DFT results

Calculations on CsClO2 [Cmcm] with DFT (r2SCAN) yield a calculated least direct gap of 3.19 eV.
With DFT (r2SCAN), we obtain for Bi12SnO20 [I23] a magnetic moment of 0.0 μB per atom.
With DFT (r2SCAN), we obtain for ZrTaTc₂ [Fm3̄m] a volume of 17 Å³ per atom.
With r²SCAN+rVV10, we obtain for Cs₄RbAu₂Cl₃ [Amm2] a volume of 34 Å³ per atom.
Calculations on Mn₂PtAl [I4/mmm] with DFT (r2SCAN) yield a density of 9.36 g/cm³, an energy above competing phases of 107 meV/atom, a cohesive energy of 4.45 eV/atom and a states at Fermi level of 0.39 per eV per atom.
With r²SCAN+rVV10, we obtain for Y₂PdTe₂ [P4̄m2] a magnetic moment of 0.0 μB per atom.
With DFT-PBE, we obtain for LuNiIrB [C2] a lowest plasma frequency of any direction of 1.88 eV, a highest plasma frequency of any direction of 2.65 eV, a root-mean-square Fermi velocity of 2.09 10⁵ m/s, a resistivity times mean free path of 23.4 10⁻¹⁶ Ω m², a resistivity times mean free path, along the best axis of 17.7 10⁻¹⁶ Ω m² and a resistivity times mean free path, along the worst axis of 29.2 10⁻¹⁶ Ω m².
Calculations on Lu₂(NO₂)Cl₅ [P1] with hybrid DFT (HSE06) yield a calculated band gap of 4.6 eV.
With hybrid DFT (HSE06), we obtain for KCa₄(BO₃)₃ [Ama2] a calculated band gap of 6.5 eV.
With hybrid DFT (HSE06), we obtain for K₂CdGe₂F₁₂ [P4̄] a calculated band gap of 7.6 eV.
With r²SCAN+rVV10 with independent particles and r²SCAN+rVV10's gap, where absorption reaches 1 per μm, we obtain for orthorhombic GeSe a photon energy at which absorption reaches 1 per μm of 1.54 eV.
With optB86b-vdW, we obtain for NO₂Cl [P2₁] a volume of 18 Å³ per atom.
Calculations on K₃P₄F₃ [P2/m] with DFT (r2SCAN) yield a formation energy of -1.7 eV per atom.
With r²SCAN+D4, we obtain for Li₄Cu₂S₃ [Fmmm] a formation energy of -1.0 eV per atom.
Calculations on LiLuS₂ [R3̄m] (temperature: 300) with Boltzmann equation in PET-MAD, on a structure that the potential relaxed and DFT didn't yield a share of the lattice thermal conductivity that is tunnelling between modes at 300 K by the Boltzmann equation in a learned potential of 5 %, a share of the heat-carrying phonons' scattering that is by four-phonon collisions at 300 K by the Boltzmann equation in a learned potential of 14 % and a free path beyond which half of the heat is carried at 300 K by the Boltzmann equation in a learned potential of 15.7 nm.
Calculations on Li₂BeBrCl₃ [R3̄] with DFT (r2SCAN) yield a formation energy of -1.8 eV per atom.